Simulation summary

DFT-r2SCAN predicts that SrZr(BO3)2 (space group R-3) has a κL along the highest-κ direction at 300 K (r2SCAN, BTE) of 5.24 W m⁻¹ K⁻¹.

anisotropic Eliashberg theory in r2SCAN predicts that Zr3AlO (space group Cmcm) has a Tc (anisotropic Eliashberg, r2SCAN) of 0.5 K.

r2SCAN+rVV10 predicts that Mn3Fe(112) surface (space group Immm) has a work function Φ of 4.7 eV.

Boltzmann equation in r2SCAN gives ordered MgSe0.5S0.5 (space group R3m) a coherence fraction κC/(κP + κC) at 300 K from r2SCAN BTE calculations of 0.42 %, a max-to-min anisotropy ratio of the phonon thermal conductivity at 300 K from r²SCAN BTE calculations of 1.49, a lattice thermal conductivity along the least conductive direction at 300 K (BTE, r2SCAN) of 15.02 W m⁻¹ K⁻¹, a mean phonon Γ/ω at 300 K (r2SCAN BTE) of 0.70 % and a directionally averaged lattice contribution to the thermal conductivity at 300 K (DFT, r2SCAN) of 19.9 W m⁻¹ K⁻¹.

derived from AMSET without the carriers' screening of phonons (r2SCAN's bands fitted to HSE06's, with spin-orbit coupling), and from the phonons' Boltzmann equation (r2SCAN) gives uranyl pyrovanadate (space group P21/c) a peak n-type ZT at 900 K with the lattice thermal conductivity scaled from 300 K of 0.087.

r2SCAN+U gives SrNi2(PO4)2 (space group P-1) a calculated density of 4.37 g/cc and an E_compound − E_competing phases of -6 meV atom⁻¹.

r2SCAN+rVV10 gives the (010) surface of Rb2GeP2 (space group Ibam) a surface energy γ of 0.3 J/m^2.

DFT-r2SCAN predicts that VCo2Ni (space group R-3m) has a transport spin polarisation Pt (negative for minority spin) of -10 %, a lowest Drude plasma frequency in any crystal direction of 2.59 eV, a maximum plasma frequency over all directions of 2.66 eV, a product of bulk resistivity and electron mean free path of 19.1 10⁻¹⁶ Ω m², a ρλ along the best axis of 18.4 10⁻¹⁶ Ω m² and a (ρλ)_max (worst axis) of 19.5 10⁻¹⁶ Ω m².

DFT-r2SCAN gives ZrNi4Ge2 (space group P42/mnm) an enthalpy of formation of -0.5 eV atom⁻¹.

Boltzmann equation in r2SCAN gives 10H-zinc monosulfide a max-to-min anisotropy ratio of the phonon thermal conductivity at 300 K from r²SCAN BTE calculations of 1.34, a lattice thermal conductivity along the least conductive direction at 300 K (BTE, r2SCAN) of 22.71 W m⁻¹ K⁻¹, a r2SCAN average phonon linewidth-to-frequency ratio at 300 K of 1.8 % and an isotropic average of the lattice thermal conductivity tensor at 300 K (Boltzmann transport, r2SCAN meta-GGA) of 27.89 W m⁻¹ K⁻¹. As measured, ZnS (zincblende, F-43m) has a thermal conductivity of 0.264 W/(cm K) (273 K).

Boltzmann equation in r2SCAN+rVV10, with Cu's mass set to 6.9 predicts that chalcopyrite copper aluminium disulphide (space group I-42d) (temperature: 300, mass of: Cu, mass: 6.9) has a r2SCAN Boltzmann-transport lattice thermal conductivity κ_lat at 300 K, averaged over x, y and z, with the mass of one element artificially changed of 47.08 W m⁻¹ K⁻¹, a lattice thermal conductivity along the most conductive direction at 300 K (BTE, r2SCAN, atomic mass of one element changed) of 50.06 W m⁻¹ K⁻¹, a r2SCAN BTE phonon thermal conductivity κph in the direction of poorest heat conduction at 300 K, with one element assigned a different mass of 45.58 W m⁻¹ K⁻¹, a ratio of κph along the most conductive direction to that along the least conductive at 300 K with one element assigned a different mass (Boltzmann transport, r²SCAN meta-GGA) of 1.10, a mean phonon thermal conductivity of the isotopically pure crystal at 300 K from the Boltzmann transport equation in r2SCAN, with the mass of one element altered of 47.62 W m⁻¹ K⁻¹ and a mean phonon Γ/ω at 300 K (r2SCAN BTE, atomic mass of one species altered) of 1.19 %.

r2SCAN+rVV10 predicts that discandium trisulfide (space group R-3) has a κL along the highest-κ direction at 300 K (r2SCAN, BTE) of 5.54 W m⁻¹ K⁻¹.

DFT-r2SCAN predicts that Ba2AuIn5 (space group Cmcm) has a ξ_clean (r²SCAN) of 2210 nm, a defect-free London length λL with the r2SCAN functional of 85 nm, a λ⟨ω²⟩ (r2SCAN) of 32 meV², a logarithmic average phonon frequency ω_log in r2SCAN of 6.7 meV and a defect-free depairing current density jdp of 0.64 MA/cm².

the Boltzmann equation for a metal (on r2SCAN's electron-phonon coupling, with PBEsol's spin-orbit correction) gives tin sesquiselenide (space group P-3m1) a r2SCAN electron mean free path at 300 K, including any spin-orbit correction of 3.8 nm, a phonon-limited electrical resistivity at 300 K (r2SCAN, including any spin-orbit correction) of 125.86 μΩ·cm, a r2SCAN resistivity of a square wire of width 8 nm at 300 K, including any spin-orbit correction of 141.2 μΩ·cm, a Drude scattering time τ at 300 K of 6.02 fs, a resistivity along the most resistive direction divided by that along the least resistive (r²SCAN, any spin-orbit correction included) of 1.77 and a phonon-limited resistivity at 300 K along the most conductive direction (r2SCAN, with any spin-orbit correction) of 107.65 μΩ·cm.

an optimally tuned hybrid (PBE-based, with a spin-orbit correction) predicts that NaInNb(PO4)3 (space group R-3) has a calculated optimally tuned hybrid-functional separation between the lowest direct gap and the fundamental gap of 0.00 eV.

G0W0 from r2SCAN gives In2GeSe (space group I-42d) a calculated Eg,dir − Eg (G0W0, no excitonic effects) of 0.00 eV.

DFT-HSE06 gives chalcopyrite BeGeP2 a calculated Eg of 1.6 eV.

DFT-r2SCAN predicts that ZrTiN2 (space group R-3m) has a shear modulus G of 168 GPa and an E of 418 GPa.

Boltzmann equation in r2SCAN+U, with Cu's mass set to 300 predicts that Sr3CuMnO6 (space group C2/c) (temperature: 300, grain: 50, mass of: Cu, mass: 300.0) has a mean relative phonon linewidth at 300 K (BTE, r2SCAN+U, one element's mass changed) of 2.03 %, a coherence fraction κC/κL at 300 K (r2SCAN+U, BTE, one element's mass changed) of 7.39 %, a 4ph share of the total scattering rate of heat-carrying phonons at 300 K (r2SCAN+U phonon BTE, mass substitution on one element) of 3.3 % and a Λ50 at 300 K (phonon BTE, r2SCAN+U, mass of one element changed) of 49.2 nm.

r2SCAN+rVV10 predicts that Sr2AlSbO6(110) surface (space group I4/m) has a surface energy γ of 1.6 J/m^2.

DFT-r2SCAN gives BaCu9Ge4 (space group I4/mcm) an a* − b* of -11.8.

r2SCAN+U predicts that NiTiTeO6 (space group P312) has a calculated density of 5.56 g/cc and an E_compound − E_competing phases of 58 meV atom⁻¹.

Boltzmann transport at a constant relaxation time (r2SCAN's bands fitted to HSE06's, with spin-orbit coupling) predicts that In2Te2S (space group Imm2) (temperature: 600, bands: hse06, doping: 19) has a Seebeck coefficient at 600 K and an electron concentration of 10¹⁹ cm⁻³ in the constant relaxation time approximation of -204 μV/K, an electron conductivity effective mass at 600 K and a carrier concentration of 10¹⁹ cm⁻³ of 0.21 m_0, an n-type complexity factor Nv*K* at 600 K and n = 10¹⁹ cm⁻³ of 1.2, a peak thermoelectric power factor (PF) for electrons at 600 K with a constant relaxation time of 10 fs of 34.9 μW/(cm K²), a maximum n-type power factor along the best axis at 600 K (τ = 10 fs) of 62.9 μW/(cm K²) and an n-type power factor anisotropy at 600 K (best-axis peak over worst-axis value at the same doping) of 3.4.

derived from Eliashberg theory (on r2SCAN's linear response, with PBEsol's spin-orbit correction) gives Sc3SnO (space group P4/mbm) a thermodynamic critical field μ₀H_c(T = 0 K) of 0 mT.